DFT results

1L ZrS₂ supported on ZrTe₂ was studied in r2SCAN+rVV10 with HSE06 band edges (remark: this method failed a lab check: a barrier's change between two contacts, against spectra), where its barrier height ΦBn equals 0.278 eV and its barrier height ΦBp equals 1.71 eV.

the hexagonal Be(10-10)/cubic LaAlO₃(110) contact was studied in r2SCAN+rVV10 with HSE06 band edges (remark: this method failed a lab check: a barrier's change between two metals on one substrate), where its barrier height ΦBn equals 0.741 eV and its barrier height ΦBp equals 4.13 eV.

the rhombohedral LiPb(10-11)/orthorhombic Y₃TaO₇(010) contact was studied in r2SCAN+rVV10 with HSE06 band edges (remark: this method failed a lab check: a barrier's change between two metals on one substrate), where its barrier height ΦBn equals 0.489 eV and its barrier height ΦBp equals 4.58 eV.

Within r2SCAN+rVV10 with HSE06 band edges, I4/mmm Mn2Au(001) on Pmn21 Ag3AsS4(110) (remark: this method failed a lab check: a barrier's change between two metals on one substrate) is found to have a barrier height ΦBn of 0.956 eV and a barrier height ΦBp of 0.633 eV.